DFT results

The (Mo_{In} + N_{O}) complex in bixbyite In2O3 (No. 206) (charge +2, C1 symmetry, local vibrational mode: the 4th highest of 4 found about its light atoms, mostly of atoms other than the defect's N, in a phonon gap) was studied in DFT (r2SCAN) (remark: its lab check passed, but had no case like this), where its harm. freq. equals 278 cm^-1 and its harmonic wavenumber after ¹⁴N → ¹⁵N isotopic substitution at the defect N atom equals 278 cm^-1.
Within DFT (PBEsol), the band of the in-plane vibration of H bonded to three Mo (mixed with the up-and-down vibration of H bonded to three Mo; the higher in wavenumber of 2 such; one mode per cell) at the reacting site after the step H2O → OH* + H* (H2O dissociates at a bond to H) on adsorbate-free Mo(110) (simulation cell of 1.1 nm²) (remark: such values missed their lab check in r2SCAN+rVV10; the product may have lower forms) is found to have a harm. freq. of 819 cm^-1.
The band of the umbrella of CH3 bonded to Si (3 modes per cell) at the reacting site after the step O-H* + SiMe3(NMe2) → O-SiMe3* + HNMe2 on (1-102)-oriented α-Al2O3 with a hydroxylated surface (4.1 terminal and 4.1 bridging OH sites/nm²) (simulation cell of 1.2 nm²) was studied in r2SCAN+rVV10 (remark: such values missed their lab check in r2SCAN+rVV10; the product may have lower forms), where its intensity-weighted centroid of the harmonic frequencies equals 1255 cm^-1 and its ν̃_harm with H replaced by ²H equals 1003 cm^-1.
The band of the antisymmetric deformation of CH3 bonded to Ga (4 modes per cell) at the reacting site after the step Hf-O-H* + GaMe3 → Hf-O-GaMe2* + CH4 (earlier: HfCl4 binds at O-H and loses Cl as HCl, then H2O replaces the grafted group's Cl with OH, releasing HCl (three times)) on Q³ α-cristobalite SiO2(101) surface (4.9 SiOH nm⁻²) (simulation cell of 1.6 nm²) was studied in DFT (PBEsol) (remark: such values missed their lab check in r2SCAN+rVV10; the product may have lower forms), where its intensity-weighted centroid of the harmonic frequencies equals 1383 cm^-1.
Si on Ga's site next to interstitial O in beta-Ga2O3 (C2/m) (charge -1, at a 4-fold site of Ga, C1 symmetry, local vibrational mode: the 2nd highest of 3) was studied in HSE06 at r2SCAN's lattice (remark: its lab check passed, but had no case like this; the structure may be metastable in r2SCAN), where its harm. freq. equals 871 cm^-1.
The (P_{In} + Sn_{In}) complex in zinc-blende InP (No. 216) (charge +1, Cs symmetry, local vibrational mode: the highest of 11) was studied in PBEsol at r2SCAN's lattice, where its harmonic mode frequency ω (64-site supercell, Brillouin zone sampled at one point) equals 388 cm^-1.
Within PBEsol at r2SCAN's lattice, the (Fe_{Ga} + Li_{Ga}) complex in wurtzite GaN (No. 186) (charge -2, Cs symmetry, local vibrational mode: the 3rd highest of 9, mainly a stretch of N-Li, in a phonon gap) (remark: its lab check passed, but had no case like this) is found to have a harm. freq. of 510 cm^-1.
Si on Hf's site next to Ta on Hf's site in HfZrO4 (Pc) (polar orthorhombic phase, Hf and Zr in alternate (001) planes, charge +1, C1 symmetry, local vibrational mode: the highest of 3, mainly a stretch of O-Si) was studied in RPBE at r2SCAN's lattice (remark: its lab check passed, but had no case like this), where its harm. freq. equals 828 cm^-1.
Within DFT (r2SCAN), the (P_{Ge} + O_{i}) complex in diamond-cubic Ge (at the measured lattice, charge +1, Cs symmetry, local vibrational mode: the 4th highest of 4, an asymmetric Ge-P-Ge stretch) is found to have a harm. freq. of 373 cm^-1.
Within rev-vdW-DF2, the band of the symmetric Si-C stretch of CH bonded to three Si (mixed with the Si-P stretch of PH2 bonded to Si; one mode per cell) at the reacting site after the step PH3(g) → PH2* + H* (at the two atoms of one dimer (bare Si and bare C)) on pristine Si(001)(2×1) (simulation cell of 2.4 nm²) (remark: the product may have lower forms; less sure, as it couples to atoms that were held) is found to have a harm. freq. of 476 cm^-1.
The band of the bend of NH bonded to two Si (the higher in wavenumber of 2 such; one mode per cell) at the reacting site before the step N-MoF5* + N2H4 → N-MoF4(NHNH2)* + HF (earlier: MoF6 binds at N-H and loses F as HF; one surface proton had also moved) on β-Si3N4(0001) (NH2: 6.0 nm⁻², NH: 6.0 nm⁻²) (simulation cell of 1.5 nm²) was studied in DFT (PBEsol) (remark: such values missed their lab check in r2SCAN+rVV10), where its harm. freq. equals 1202 cm^-1.
Within rev-vdW-DF2, the band of the C-C stretch of CH bonded to two C and Ru (the lower in wavenumber of 2 such; one mode per cell) at the reacting site after the step RuCp2 → Ru(C5H5)* + C5H5* on bare Al(111) (1.1 nm² cell) (remark: such values missed their lab check in r2SCAN+rVV10; the product may have lower forms) is found to have a harm. freq. of 1096 cm^-1.
The band of the bend of CH bonded to two C and Cu (mixed with the C-C stretch of CH bonded to two C and Cu; C-C stretch of CH bonded to two C; the highest in wavenumber of 8 such; 2 modes per cell) at the reacting site after the step RuCp2 → Ru(C5H5)* + C5H5* on bare Cu(111) (0.9 nm² cell) was studied in r2SCAN+rVV10 (remark: such values missed their lab check in r2SCAN+rVV10; the product may have lower forms), where its intensity-weighted centroid of the harmonic frequencies equals 1414 cm^-1 and its ν̃_harm with H replaced by ²H equals 1292 cm^-1.
The band of the bend of SiH bonded to two C and Si (the higher in wavenumber of 2 such; one mode per cell) beside the reacting site before the step C2H2(g) → C2H2* (at the two atoms of one dimer (bare Si and bare Si)) on otherwise H-terminated 3C-SiC(001)-(2×1) (simulation cell of 1.5 nm²) was studied in rev-vdW-DF2 (remark: less sure, as it couples to atoms that were held), where its harm. freq. equals 707 cm^-1.
Within r2SCAN+rVV10, a gain peak (mostly the O-H stretch of hydrogen-bonded OH bonded to two Hf) in the infrared difference spectrum (after less before, reacting groups only, field normal to the surface, 20 cm-1 line width) of the step OH* + MeSO3H → O3SMe* + H2O on hydroxylated monoclinic HfO2(-111) slab carrying 2.3 bridging and 2.3 terminal OH groups per square nanometer (simulation cell of 1.3 nm²) (remark: such values missed their lab check in r2SCAN+rVV10; the product may have lower forms) is found to have a harm. freq. of 3719 cm^-1.
The band of the rock of CH2 bonded to C and Zn (one mode per cell) at the reacting site after the step ZnEt2 → ZnEt* + Et* on adsorbate-free Rh(111) (simulation cell of 1.0 nm²) was studied in r2SCAN+rVV10 (remark: such values missed their lab check in r2SCAN+rVV10; the product may have lower forms), where its harm. freq. equals 601 cm^-1 and its ν̃_harm with H replaced by ²H equals 451 cm^-1.
The band of the Si-O stretch of O bonded to Ga and Si (mixed with the Ga-O stretch of O bonded to Ga and Si; one mode per cell) at the reacting site before the step O-SiH2(NHtBu)* + H2O → O-SiH2(OH)* + tBuNH2 (earlier: SiH2(NHtBu)2 binds at O-H and loses NHtBu as tBuNH2) on OH-terminated amorphous InGaZnO4 (6.9 OH nm⁻²) (simulation cell of 1.2 nm²) was studied in rev-vdW-DF2 (remark: such values missed their lab check in r2SCAN+rVV10; one small patch, and a learned potential made the glass), where its harm. freq. equals 939 cm^-1.
Within HSE06 at r2SCAN's lattice, the (Ga_{Si} + P_{Ge}) complex in zinc-blende SiGe (an ordered alloy, charge 0, C3v symmetry, local vibrational mode: the 3rd highest of 4, mostly of atoms other than the defect's P, 2-fold degenerate, in a phonon gap) (remark: its lab check passed, but had no case like this) is found to have a harmonic mode frequency ω (64-site supercell, Brillouin zone sampled at one point) of 273 cm^-1.
Within DFT (PBEsol), the band of the antisymmetric Ti-O stretch of O bonded to Si and three Ti (2 modes per cell) at the reacting site after the step O-H* + SiMe3(NMe2) → O-SiMe3* + HNMe2 on TiN(111) with 1 ML O in the next-layer N positions and H on one third of the O (simulation cell of 0.9 nm²) (remark: such values missed their lab check in r2SCAN+rVV10; an idealized termination; the product may have lower forms; less sure, as it couples to atoms that were held) is found to have an intensity-weighted centroid of the harmonic frequencies of 378 cm^-1.
The band of the O-H stretch of OH bonded to Ti (one mode per cell) on hydroxylated anatase TiO2(001) with 4.7 terminal OH groups per nm² (simulation cell of 1.3 nm²) was studied in rev-vdW-DF2 (remark: such values missed their lab check in r2SCAN+rVV10; the real surface's full reconstruction is left out), where its harm. freq. equals 3676 cm^-1.
Within DFT (PBEsol), the band of the antisymmetric C-H stretch of CH3 bonded to N (2 modes per cell) at the reacting site after the step SiMe3(NMe2) → SiMe3* + NMe2* on bare InAs(110) (simulation cell of 1.6 nm²) (remark: the product may have lower forms) is found to have an intensity-weighted centroid of the harmonic frequencies of 2967 cm^-1.
A gain peak (mostly the antisymmetric C-H stretch of CH3 bonded to Si) in the infrared difference spectrum (after less before, reacting groups only, field normal to the surface, 20 cm-1 line width) of the step O-H* + SiMe3(NMe2) → O-SiMe3* + HNMe2 on OH/H-terminated GaAs(110) (one OH on each surface Ga, one H on each surface As) (simulation cell of 1.4 nm²) was studied in r2SCAN+rVV10 (remark: the product may have lower forms), where its harm. freq. equals 3091 cm^-1.
O on Se's site next to interstitial H in 2H-WSe2 (P63/mmc) (2H polytype, at the measured lattice, charge +1, C3v symmetry, local vibrational mode: the 2nd highest of 4, a bend or wag of H across its bond to O, 2-fold degenerate) was studied in RPBE, where its harm. freq. equals 762 cm^-1.
The (Li_{Al} + H_{i}) complex in wurtzite AlN (charge -1, C3v symmetry, local vibrational mode: the 2nd highest of 2, mostly of atoms other than the defect's H and Li, in a phonon gap) was studied in DFT (r2SCAN) (remark: its lab check passed, but had no case like this), where its harm. freq. equals 600 cm^-1.